With DFT-r2SCAN, we obtain for Ga2Pd8Te (space group No. 12) a density of states at the Fermi energy of 0.43 per eV per atom.

Calculations on YAgLiCl5 (space group No. 15) with DFT-HSE06 yield a theoretical minimum direct energy gap of 4.96 eV and a theoretical Eg^SOC of 4.94 eV.